{"compound": "an O vacancy with added N near the interface of amorphous Al2O3 on amorphous InGaZnO4", "system": "6.4 Å into the amorphous InGaZnO4 from interface 1", "method": "r2SCAN meta-GGA", "remark": "one site in one model; a metastable level in HSE06; the glass itself may hold the carrier; the same calculation in HSE06 missed its lab check", "0/-1 CTL referenced to the VBM of amorphous InGaZnO₄ [eV]": 0.67}
{"compound": "Fe on Ga's site near the interface of amorphous SiO₂ on amorphous InGaZnO₄ (model 2)", "system": "4.1 angstroms inside the InGaZnO₄ (amorphous) from interface 1", "method": "TASK", "remark": "one site in one model; the glass itself may hold the carrier; the same calculation in HSE06 missed its lab check", "+1/0 CTL referenced to the VBM of amorphous InGaZnO₄ [eV]": 0.02}
{"compound": "oxygen vacancy near the a-HfO₂/a-InGaZnO₄ interface", "system": "5.1 Å from interface 1 in a-InGaZnO₄, coordinated by 2 Ga, 1 In and 1 Zn", "method": "HISS", "remark": "one site in one model; one charge is only metastable; the defect moves or rebonds away from this site; not converged with the cell's size; a lower structure may be missing; the same calculation in HSE06 missed its lab check", "+2/+1 CTL referenced to the VBM of amorphous InGaZnO₄ [eV]": 5.16}